DFT results

germanium telluride, Br on the Te site (BrTe) (2-fold site) in a sheet, 1 out of 16 by DFT-PBEsol (remark: doubtful) → work function φ 4.24 eV